First-principles data

gaseous SiI⁻, triplet, anion of: iodosilylidyne radical | ωB97X-D3(BJ) | distance between the silicon and iodine atoms 2.600 Å
wurtzite gallium(III) nitride, Zr-on-Ga substitution, defects of charge +1 at 1×10²⁰ cm⁻³, 300 K, single-mode relaxation time approximation, no scattering by free electrons or holes | PBEsol (partly with r2SCAN force constants) + T-matrix and Boltzmann transport (remark: the same calculation in r2SCAN missed its lab check on dopants that give free carriers; the defect's scattering is probably a little low; from a small supercell, whose images affect the defect strongly) | frequency at which the cumulative κ<sub>L</sub> reaches 50% of its total 2.6 THz | phonon mean free path ℓ at which the normalised accumulated κ is 50% 380 nm
HfZrO4 (space group Pc), Ga on Hf's site next to interstitial H, polar orthorhombic phase, Hf and Zr in alternate (001) planes, charge 0 | r²SCAN (remark: such values missed their lab check) | initial-state O 1s core-level binding energy shift relative to the pristine crystal, averaged over 2 atoms at 3.0 Å from the defect center (lower value of 2 inequivalent site types at that distance) 0.01 eV | O 1s BE(defective) − BE(pristine), initial state only, single atom, higher-valued of 2 kinds of site at 3.0 Å from the defect centre 0.07 eV | O 1s initial-state CLS (binding-energy scale, perfect-crystal reference) of one atom at a distance of 3.6 Å from the defect centre 0.00 eV | O 1s initial-state CLS (binding-energy scale, perfect-crystal reference) of one atom at a distance of 3.8 Å from the defect centre 0.18 eV | O 1s initial-state CLS (binding-energy scale, perfect-crystal reference) of one atom at a distance of 5.1 Å from the defect centre 0.14 eV
platinum (space group Fm-3m), (111)[11-2] shear loading, all other σ<sub>ij</sub> = 0 | RPBE (remark: the same calculation in r2SCAN missed its lab check; so low a stress is rough, and there may be a later peak; sensitive to the electronic smearing) | theoretical shear strength at the first true-stress peak 1.22 GPa
NaCl-type GaN with Hf on 6.25% of cation sites, compensated by 2.08% cation-site vacancies, stress-free, Ga<sub>44</sub>Hf<sub>3</sub>N<sub>48</sub> SQS supercell, one configuration | r2SCAN+rVV10 | effective coordination of Ga atoms 5.9 | mean interatomic distance from Ga to its bonded neighbors 2.108 Å | effective coordination of Hf atoms 5.9 | mean interatomic distance from Hf to its bonded neighbors 2.165 Å | effective coordination of N atoms 5.8 | mean interatomic distance from N to its bonded neighbors 2.112 Å
the gas-phase reaction Si(CH3)2(N(CH3)2)2 + cyclo[NHSiH2NHSiH2] → Si(CH3)2(N(CH3)2)(NHSiH2NHSiH2N(CH3)2), second reactant: a molecular model of a silazane ring of two Si; surface modeled: silicon nitride | r2SCAN-D4//ωB97X-D3(BJ) (remark: not checked against measurements; a structure keeps a stray imaginary mode) | 298 K reaction enthalpy -115.3 kJ mol⁻¹
cassiterite (stannic oxide), native O interstitial, charge +1, spin 1/2, about C1 symmetry, nucleus: O with 3 Sn at 2.05 to 2.10 Å, 2.67 Å from the atom with the most spin | r2SCAN on HSE06 geometries (remark: in a test radical the isotropic part was over 25% off the all-electron value) | a<sub>iso</sub>(¹⁷O) -4.36 MHz | anisotropic ¹⁷O hyperfine coupling constant b (A∥ = a + 2b) -2.67 MHz
reactant complex of the gas-phase abstraction Co(tmeda)Cl2 + SiH3 → Co(tmeda)Cl + SiH3Cl, triplet; tmeda: tetramethylethylenediamine | ωB97X-D3(BJ) (remark: spin-contaminated) | Co–Cl distance (bond broken in the reaction) 2.21 Å | bond order (Mayer) of the Co–Cl bond broken on going from reactants to products 0.81 | distance between the Si and Cl atoms that become bonded in the reaction 2.87 Å | Mayer bond order (MBO) of the Si–Cl bond created during the reaction 0.13
gas-phase reaction HN(CH3)2 + Si(OCH3)(OSiH3)3 → CH3OH + Si(OSiH3)3(N(CH3)2), second reactant: a molecular model of a methoxy group; surface modeled: silica | ωB97X-D3(BJ) | r(H–O) for the bond formed in the first product 0.96 Å | Mayer bond order of the first product's new hydrogen–oxygen bond 0.98 | interatomic distance R(Si-N) of the newly created bond in the second product 1.69 Å | Mayer bond order of the new Si-N bond in the second product 1.21 | partial atomic charge (Hirshfeld) of the reaction-center Si in product 2 0.57 e
amorphous Al<sub>2</sub>O<sub>3</sub> with 7.2 OH groups/nm², Cl atom (bonded to Si; accepting 2 H bonds from O) of intact adsorbed SiH2Cl2, coverage = 0.90/nm2 | PBEsol ΔSCF on r2SCAN+rVV10 geometries (remark: its lab check passed, but had no case like this; one small patch, and a learned potential made the glass; the surface is metastable, as it has a lower form; a bond of the surface opens) | Cl 2p3/2 binding energy (referenced to the vacuum level of the adsorbate-free surface, calibrated to one measured line) 203.57 eV
amorphous oxide with a metal composition of In:Ga:Zn = 2:2:1, Ga atom (bonded to 4 O at 1.81 to 1.90 Å) (the higher in coupling of 2 such), non-defective cell, melt-quench realization 3 | LAK on r2SCAN geometries (remark: such values missed their lab check; a learned potential made the glass) | ⁷¹Ga NMR quadrupolar coupling parameter C_Q 18.5 MHz
Ta_4/Si(100)-p(2×2), clean, asymmetric dimers, lowest-energy structure found, unreacted with the surface | HSE06+D3(BJ)//r2SCAN+rVV10 (remark: the same calculation in r2SCAN+rVV10 missed its lab check; may include a change of the surface itself; an atom lies within the surface; the program warned about an electronic state; the flat form isn't level) | binding energy per atom relative to isolated adatoms (positive = bound) 0.66 eV
one oxygen atom incorporated on the silicon sublattice of CoSi at 0.6 Å below the Co/Si-terminated (100) face, O does not stay on-site when relaxed | BEEF-vdW on rescaled rev-vdW-DF2 geometries (remark: the same calculation in rev-vdW-DF2 missed its lab check on pure metals) | solute segregation energy (zero at the corresponding site 4.4 Å deep, negative where this site is more stable) -2.31 eV
Mn substituting for Ru at the RuAl(110)/N-terminated TiN(111) coincidence interface, 1.64 nm² of interface per solute atom, surface cell ratio 13:21, relative rotation 11.3°, residual TiN strain 1.7% / -1.2% | r²SCAN (remark: this method missed its lab check; an idealized interface, with no sites tried inside the TiN; the host has moments that may be an artifact) | Rice-Wang strengthening energy per solute atom (positive = strengthening, negative = embrittling), solute remaining on the TiN surface -0.14 eV | ΔW<sub>sep</sub> (solute on the TiN fracture surface) -0.01 J m-2
monoclinic hafnium dioxide (space group P2<sub>1</sub>/c), Fe-on-Hf substitution, charge 0, spin 2, about C1 symmetry, nucleus: O with 3 Hf at 2.09 to 2.19 Å and 1 Fe at 2.26 Å, 2.26 Å from the atom with the most spin | PBEsol on HSE06 geometries (remark: the ground state is unsure) | a<sub>iso</sub>(¹⁷O) -10.8 MHz | anisotropic ¹⁷O hyperfine coupling constant b (A∥ = a + 2b) -3.05 MHz | ¹⁷O C<sub>Q</sub> -1.41 MHz | Voronoi spin population of the atom 0.072 electrons
gaseous Nb(OEt)3, name: triethoxoniobium | ωB97X-D3(BJ) | Nb Hirshfeld charge 0.50 e | Hirshfeld charge on each ethoxo ligand -0.17 e
native cobalt oxide, modelled as wurtzite CoO(0001) with 5.7 bridging OH/nm², reaction Ru(tmm)(CO)3 → C7H5O3Ru* + H* (by C-H scission, and then H2O leaves to the gas; Ru(tmm)(CO)3 = tricarbonyl(trimethylenemethane)ruthenium) at a full inhibitor layer of acetic acid (bound by AcOH + OH* → C2H3O2* + H2O; 5.7 per nm²), less one molecule per cell,, 10 Pa gas pressure, 1.40 nm² cell | transition-state theory on rev-vdW-DF2//r2SCAN+rVV10 (remark: not checked against measurements; from a constrained structure, not a true saddle; the highest top is that of the by-product's leaving; the true top may be higher; this method nearly closes the oxide's gap; with estimated vibrations) | log10(net TOF / s⁻¹) at 150 °C, without competing reactions -16.7 | log10(net TOF / s⁻¹) at 250 °C, without competing reactions -13.6 | log10(net TOF / s⁻¹) at 350 °C, without competing reactions -11.5
interfacial Ru in the Cu(111)/Ti-TiN(111) coincidence interface (Ti-terminated TiN), 0.66 nm² of interface per solute atom, surface cell ratio 4:3, relative rotation 30°, residual TiN strain -2.4% / -2.4% | r²SCAN (remark: not checked against measurements; an idealized interface, with no sites tried inside the TiN) | energy change on moving the solute from a substitutional site in bulk Cu to the most stable segregation site -1.01 eV
restructured fluorinated (-111)-oriented monoclinic ZrO<sub>2</sub> surface with F, after exchanging 1.5 × 10¹⁴ O atoms/cm² for 2 F apiece, periodic surface cell, 1.33 nm² in area | r2SCAN+rVV10 (remark: a rebuilt layer, which a real surface needn't reach) | average Bader charge, before surface modification, on surface Zr atoms that receive 1 added F 2.73 e | mean Bader charge of surface Zr bonded to 1 added F, after modification 2.75 e | mean bond distance ⟨r⟩ before surface treatment for the surviving backbonds to F and O of a surface Zr atom to which the treatment attaches 1 new F 2.168 Å | mean bond distance ⟨r⟩ after surface treatment for the surviving backbonds to F and O of a surface Zr atom with 1 newly attached F 2.163 Å
ZnInGaO4 (space group R3m), Y on In's site | DD-RSH-CAM (remark: not converged with the cell's size; the carriers may be the host's own; a charge may not be stable) | ZPL position for electron capture by a center of charge +1 3.36 eV | reorganisation energy λ for electron capture by a centre of charge +1 1.35 eV | average vibrational quantum for electron capture by a centre of charge +1 40 meV | S (Huang–Rhys, lower bound) for e⁻ capture at q = +1 34.0 | classical barrier for nonradiative electron capture in the +1 charge state 0.76 eV | vertical emission energy for radiative electron capture by the +1 state 2.02 eV
Ti5Si3 (space group P63/mcm), W migration by the vacancy mechanism, on Ti's site, paired with a vacancy of Ti | optB86b-vdW on r2SCAN geometries (remark: not checked against measurements) | solute–vacancy binding enthalpy at 0 K (positive when the pair is bound) 0.04 eV
substitutional Ag on the S site in freestanding 2H-MoS<sub>2</sub> monolayer | rev-vdW-DF2 (remark: a lower bound, as the guest's own compounds aren't counted; not checked against measurements) | formation energy of the neutral defect, Mo-rich, relative to face-centred cubic Ag 2.00 eV | formation energy of the neutral defect, S-rich, relative to face-centred cubic Ag 3.34 eV
monoclinic gallia, N-on-O substitution, O site type: 3 × Ga at mean 1.91 Å, spin polarization 1 μB at q = +4 and 0 μB at q = +3 | HISS (remark: it has rearranged away from the named sites; the same atoms are lower as another defect; one charge is never the lowest (negative U); the spin is unsure; such values missed their lab check) | structural relaxation energy of the q = +4 state from the atomic positions of the q = +3 state 1.88 eV | mean number of phonons emitted (Huang–Rhys factor) on relaxing in charge state +4 from the charge +3 geometry 51 | effective phonon frequency ħΩ for charge state +4 in the +4/+3 configuration coordinate diagram 33 meV | structural relaxation energy of the q = +3 state from the atomic positions of the q = +4 state 1.76 eV | mean number of phonons emitted (Huang–Rhys factor) on relaxing in charge state +3 from the charge +4 geometry 43 | effective phonon frequency ħΩ for charge state +3 in the +4/+3 configuration coordinate diagram 37 meV
NH<sub>3</sub>(ads) → NH<sub>2</sub>(ads) + H(ads) on Si-terminated IrSi(011) (axes b < a < c) | harmonic transition-state theory on rev-vdW-DF2 (remark: this method missed its lab check on barriers) | log10(k<sub>f</sub>/s⁻¹) at 200 °C 6.5 | log10(k<sub>f</sub>/s⁻¹) at 300 °C 7.5 | log10(k<sub>f</sub>/s⁻¹) at 400 °C 8.2 | common logarithm of the rate constant of the back reaction in s⁻¹ per site, at 300 °C and unit coverages 5.9 | log10 of the reaction probability per incident gas molecule at 300 °C 0.0